We ran LDA on CoTa4Nb5 (P4/mmm) (on the lattice of Nb5Mo4Co) and found that its mean density of states in a window of roughly ±0.2 eV centred on EF is 1.144 states/eV per atom.
We ran r2SCAN on NbMoS4 (R3m) (+1.5% shear strain between [11-20] and [1-100]) and found that its mean density of states in a window of roughly ±0.2 eV centred on EF is 0.439 states/eV per atom.
We ran rev-vdW-DF2 on FeMnSe2 (P-4m2) (+1.5% uniaxial strain along [001]) and found that its mean density of states in a window of roughly ±0.2 eV centred on EF is 0.854 states/eV per atom, its average Fermi velocity is 2.400 10⁵ m/s, its DOS spin polarization near EF is 8.03 %, its largest local spin magnetic moment μ_spin is 1.717 Bohr magnetons, its strain energy is 0.427 meV atom⁻¹ and its stress along the uniaxial loading direction (positive for tension) is 0.558 GPa.
When Fe6CN2 (P-31m) is calculated with rSCAN, the mean density of states in a window of roughly ±0.2 eV centred on EF is 0.895 states/eV per atom, the DOS spin polarization near EF is -30.89 % and the largest local spin magnetic moment μ_spin is 2.133 Bohr magnetons.
We ran PBEsol on Al5Co2Ru3 (R-3m) and found that its mean density of states in a window of roughly ±0.2 eV centred on EF is 0.672 states/eV per atom.
When CoTa8 (I4/mmm) (-3% biaxial strain in the (001) plane, other dimensions held) is calculated with r2SCAN, the mean density of states in a window of roughly ±0.2 eV centred on EF is 0.735 states/eV per atom and the mean in-plane stress σ∥ (positive = tensile) is -16.21 GPa.
We ran HSE06 on WNb2Hf2C5 (R3m) (-0.8% biaxial strain in the (0001) plane) and found that its mean density of states in a window of roughly ±0.2 eV centred on EF is 0.203 states/eV per atom, its strain energy is 2.940 meV atom⁻¹ and its mean in-plane stress σ∥ (positive = tensile) is -5.054 GPa.
We ran PBEsol on Y4Sb3S (Pmm2) (on the lattice of Y4Sb3Se) and found that its mean density of states in a window of roughly ±0.2 eV centred on EF is 0.361 states/eV per atom.
We ran PBEsol on Ni3CoFe (Imm2) and found that its mean density of states in a window of roughly ±0.2 eV centred on EF is 0.839 states/eV per atom, its DOS spin polarization near EF is -61.16 % and its largest local spin magnetic moment μ_spin is 2.616 Bohr magnetons.
We ran HSE12+SOC on Nb2CuSb3 (P-4m2) and found that its mean density of states in a window of roughly ±0.2 eV centred on EF is 0.389 states/eV per atom.
When Nb5Se4 (I4/m) is calculated with r2SCAN, the mean density of states in a window of roughly ±0.2 eV centred on EF is 0.512 states/eV per atom.
When ZnSr2BaSb2O (I4mm) is calculated with r2SCAN, the mean density of states in a window of roughly ±0.2 eV centred on EF is 0.356 states/eV per atom.
We ran vdW-DF-C09 on Ca8Co (Fm-3m) (-0.75% uniaxial strain along [110]) (remark: doubtful) and found that its mean density of states in a window of roughly ±0.2 eV centred on EF is 0.681 states/eV per atom.
When SnGeCSi5 (P222) (+3% uniaxial strain along [001]) is calculated with HSE06, the mean density of states in a window of roughly ±0.2 eV centred on EF is 0.059 states/eV per atom.
We ran N12 on PdPtFe3Mn3 (P4mm) (on the lattice of Mn3Fe3PtNi) (remark: doubtful) and found that its mean density of states in a window of roughly ±0.2 eV centred on EF is 1.220 states/eV per atom, its DOS spin polarization near EF is -3.73 % and its largest local spin magnetic moment μ_spin is 1.772 Bohr magnetons.
We ran r²SCAN-L on Rh4TiMg3 (P4/mmm) and found that its mean density of states in a window of roughly ±0.2 eV centred on EF is 0.393 states/eV per atom.
We ran PBEsol on IrRbF6 (R-3m) (on the lattice of KIrF6) and found that its mean density of states in a window of roughly ±0.2 eV centred on EF is 0.895 states/eV per atom, its DOS spin polarization near EF is -100 % and its largest local spin magnetic moment μ_spin is 1.226 Bohr magnetons.
We ran HSE06 on C40 TaSi2 (P6_422) (+2% uniaxial strain along [11-20]) and found that its mean density of states in a window of roughly ±0.2 eV centred on EF is 0.251 states/eV per atom.
We ran PBEsol on Ni2PdPt2Co3 (Pmmm) (+2.4% uniaxial strain along [001]) and found that its mean density of states in a window of roughly ±0.2 eV centred on EF is 1.203 states/eV per atom, its DOS spin polarization near EF is -66.70 %, its largest local spin magnetic moment μ_spin is 1.844 Bohr magnetons, its strain energy is 4.441 meV atom⁻¹ and its stress along the uniaxial loading direction (positive for tension) is 4.866 GPa.
When ZnMnSrP (P4/nmm) is calculated with HSE06, the mean density of states in a window of roughly ±0.2 eV centred on EF is 0.352 states/eV per atom, the DOS spin polarization near EF is -38.78 % and the largest local spin magnetic moment μ_spin is 4.331 Bohr magnetons.
We ran SG4 on WMo6 (C2/m) (+1.6% biaxial strain in the (001) plane, other dimensions held) and found that its mean density of states in a window of roughly ±0.2 eV centred on EF is 0.631 states/eV per atom.
When RhMo (P4/mmm) is calculated with OFR2, the mean density of states in a window of roughly ±0.2 eV centred on EF is 0.512 states/eV per atom and the average Fermi velocity is 7.308 10⁵ m/s.
When GaN4 (C2/m) is calculated with PBEsol, the mean density of states in a window of roughly ±0.2 eV centred on EF is 0.303 states/eV per atom.
We ran HSE06 on Pt3Ta (Pm-3m) and found that its mean density of states in a window of roughly ±0.2 eV centred on EF is 0.904 states/eV per atom and its average Fermi velocity is 3.512 10⁵ m/s.